DFT results

| crystal | space group | system | method | result | experiment |
|---|---|---|---|---|---|
| zirconium dichloride | P6$_3$/mmc | - | r²SCAN+rVV10 | crystallographic density D$_x$ 4.19 g/cm³; energy above the convex hull of competing phases -102 meV per atom; E$_{coh}$ 4.91 eV per atom | - |
| PZT 50/50 | P4mm | - | r²SCAN+rVV10 | crystallographic density D$_x$ 7.95 g/cm³; energy above the convex hull of competing phases 18 meV per atom; E$_{coh}$ 6.10 eV per atom | - |
| Ti$_3$SnO$_7$ | P2$_1$ | - | r2SCAN meta-GGA | crystallographic density D$_x$ 4.68 g/cm³; energy above the convex hull of competing phases 32 meV per atom; E$_{coh}$ 6.33 eV per atom | - |
| AgMg$_2$AlS$_4$ | Pmn2$_1$ | - | r²SCAN+rVV10 | crystallographic density D$_x$ 2.97 g/cm³; energy above the convex hull of competing phases 22 meV per atom; E$_{coh}$ 4.13 eV per atom | - |
| 1T-HfSe2 | P-3m1 | - | optB86b-vdW | crystallographic density D$_x$ 7.49 g/cm³; energy above the convex hull of competing phases -164 meV per atom | density = 7.46 g/cm³ |
| NbSeS | R3m | - | rev-vdW-DF2 | crystallographic density D$_x$ 5.46 g/cm³; energy above the convex hull of competing phases 30 meV per atom; DOS(E$_F$) 0.96 per eV per atom | - |
| Mn2Ge3O8 | P4332 | - | r²SCAN+U | crystallographic density D$_x$ 5.13 g/cm³; energy above the convex hull of competing phases 18 meV per atom | - |
| AgMgGaSe$_3$ | I$\bar{4}$2d | - | r²SCAN+rVV10 | crystallographic density D$_x$ 4.87 g/cm³; energy above the convex hull of competing phases 19 meV per atom; E$_{coh}$ 3.50 eV per atom | - |
| Sr$_7$Cu$_{16}$MnO$_{24}$ | C2 | - | r²SCAN+U | crystallographic density D$_x$ 5.52 g/cm³ | - |
| Cu$_3$TaTe$_2$S$_2$ | Cmm2 | - | r2SCAN meta-GGA | crystallographic density D$_x$ 6.09 g/cm³; energy above the convex hull of competing phases 5 meV per atom; E$_{coh}$ 4.28 eV per atom | - |
| IrB$_3$ | P6$_3$/mmc | - | r2SCAN meta-GGA | crystallographic density D$_x$ 10.93 g/cm³; energy above the convex hull of competing phases 110 meV per atom; E$_{coh}$ 6.45 eV per atom; DOS(E$_F$) 0.41 per eV per atom | - |
| LaMn2Si2 | I4/mmm | no spin | r2SCAN meta-GGA | crystallographic density D$_x$ 6.03 g/cm³; E$_{coh}$ 4.21 eV per atom; DOS(E$_F$) 1.333 per eV per atom | - |
| AgSbSe$_3$ | Pnma | - | r²SCAN+rVV10 | crystallographic density D$_x$ 6.05 g/cm³; E$_{coh}$ 2.93 eV per atom; DOS(E$_F$) 0.109 per eV per atom | - |
| La$_6$BiS$_4$ | Cmcm | - | r²SCAN+rVV10 | crystallographic density D$_x$ 6.26 g/cm³; energy above the convex hull of competing phases 45 meV per atom; E$_{coh}$ 5.66 eV per atom; DOS(E$_F$) 0.67 per eV per atom | - |
| Sr$_2$Mg$_2$Ga$_{15}$ | R$\bar{3}$m | - | r2SCAN meta-GGA | crystallographic density D$_x$ 5.63 g/cm³; energy above the convex hull of competing phases 126 meV per atom; E$_{coh}$ 2.79 eV per atom; DOS(E$_F$) 0.30 per eV per atom | - |
| CuAl$_8$Si$_7$O$_{28}$ | P1 | - | r2SCAN meta-GGA | crystallographic density D$_x$ 3.26 g/cm³; E$_{coh}$ 6.19 eV per atom | - |
| PbCo$_{15}$(CO$_3$)$_{16}$ | R$\bar{3}$ | - | r²SCAN+U | crystallographic density D$_x$ 4.40 g/cm³; energy above the convex hull of competing phases 16 meV per atom | - |
| pyrochlore Lu$_2$Mn$_2$O$_7$ | - | - | r²SCAN+U | crystallographic density D$_x$ 8.04 g/cm³; energy above the convex hull of competing phases -66 meV per atom | - |
| TiTe$_4$ | P4/mcc | - | r²SCAN+rVV10 | crystallographic density D$_x$ 6.34 g/cm³; energy above the convex hull of competing phases 24 meV per atom; E$_{coh}$ 3.46 eV per atom; DOS(E$_F$) 0.29 per eV per atom | - |
| PbMg$_{14}$FeSi$_8$O$_{32}$ | P$\bar{1}$ | - | r²SCAN+U | crystallographic density D$_x$ 3.71 g/cm³; energy above the convex hull of competing phases 43 meV per atom | - |
| La$_8$YCu$_7$O$_{24}$ | Pm$\bar{3}$m | - | r²SCANh | crystallographic density D$_x$ 7.17 g/cm³; energy above the convex hull of competing phases 92 meV per atom | - |
| Sc2MgAl5 | P4/mmm | - | r2SCAN meta-GGA | crystallographic density D$_x$ 2.90 g/cm³; energy above the convex hull of competing phases 22 meV per atom; E$_{coh}$ 3.88 eV per atom; DOS(E$_F$) 0.34 per eV per atom | - |
| Hf3ZrN4 | P63/mmc | - | DFT (PBEsol) | crystallographic density D$_x$ 12.31 g/cm³; energy above the convex hull of competing phases 18 meV per atom; DOS(E$_F$) 0.22 per eV per atom | - |
| Co16Ge7VO32 | P-43m | - | HSE06 hybrid DFT | crystallographic density D$_x$ 5.79 g/cm³; energy above the convex hull of competing phases 3 meV per atom | - |
| ErTa$_7$O$_{19}$ | P$\bar{6}$c2 | - | r2SCAN meta-GGA | crystallographic density D$_x$ 8.71 g/cm³; energy above the convex hull of competing phases 1 meV per atom | - |
| Ag$_2$InAlSe$_4$ | I$\bar{4}$ | - | r2SCAN meta-GGA | crystallographic density D$_x$ 5.31 g/cm³; energy above the convex hull of competing phases 1 meV per atom; E$_{coh}$ 3.37 eV per atom | - |
| cubic perovskite BaNbO$_3$ | - | - | r2SCAN meta-GGA | crystallographic density D$_x$ 6.70 g/cm³; E$_{coh}$ 6.51 eV per atom; DOS(E$_F$) 0.249 per eV per atom | - |
| ThPdAl | P-62m | - | DFT-LDA | crystallographic density D$_x$ 9.97 g/cm³; energy above the convex hull of competing phases -61 meV per atom; DOS(E$_F$) 0.47 per eV per atom | - |
| LiCoAs | P4/nmm | - | DFT (PBEsol) | crystallographic density D$_x$ 5.67 g/cm³; energy above the convex hull of competing phases -20 meV per atom; DOS(E$_F$) 0.76 per eV per atom | - |
| Sb$_2$OSe$_2$ | P4/nmm | - | r²SCAN+rVV10 | crystallographic density D$_x$ 6.29 g/cm³; energy above the convex hull of competing phases 96 meV per atom; E$_{coh}$ 3.35 eV per atom | - |
| TlBi2 | P6/mmm | - | r²SCAN+rVV10 | crystallographic density D$_x$ 11.00 g/cm³; E$_{coh}$ 2.46 eV per atom; DOS(E$_F$) 0.46 per eV per atom | - |
| V$_2$As$_4$O$_{15}$ | P2$_1$ | - | r2SCAN meta-GGA | crystallographic density D$_x$ 3.59 g/cm³; energy above the convex hull of competing phases 59 meV per atom; E$_{coh}$ 4.61 eV per atom | - |